Calculated properties

| Crystal | Symmetry | Case | Method | Remark | Formation enthalpy [eV] |
|---|---|---|---|---|---|
| Ti5SiN8 | I-4 | neutral N interstitial, 28-atom cell, from the pure elements | GGA-PBEsol | doubtful: it includes the strain energy of another functional's geometry | 1.64 |
| Al<sub>5</sub>Rh | Amm2 | neutral Rh monovacancy, 36-atom host supercell, Rh-rich regime | PET-OMAD-S (machine-learned potential) | - | 2.91 |
| NiCo | R-3m | neutral Co monovacancy, 32-atom host supercell, Ni-rich regime | MACE-MPA-0 (machine-learned potential) | - | 1.64 |
| K4Na2Al2As3P | P1 | neutral As-on-Al antisite, 24-atom cell, from the pure elements | GGA-PBEsol | doubtful: it includes the strain energy of another functional's geometry | 1.74 |
| zinc-blende GaP | F-43m | neutral O interstitial, 32-atom cell, Ga-rich | GGA-PBEsol | - | -1.24 |
| ordered In<sub>0.625</sub>Ga<sub>0.25</sub>Al<sub>0.125</sub>Sb | Amm2 | neutral In-on-Sb antisite (next to 2 Ga and 2 In), 32-atom host supercell, chemical potentials taken from the elemental phases | r²SCAN | - | 1.44 |
| ordered In<sub>0.125</sub>Ga<sub>0.875</sub>As | P1 | neutral Ga monovacancy (site 3 of 7), 32-atom host supercell, chemical potentials taken from the elemental phases | r²SCAN | doubtful: it includes the strain energy of another functional's geometry | 3.61 |
| Al<sub>3</sub>Pd<sub>5</sub> | Pbam | neutral Pd monovacancy (next to 5 Al and 7 Pd), 32-atom host supercell, Al-rich regime | LAK | doubtful: it includes the strain energy of another functional's geometry | -0.06 |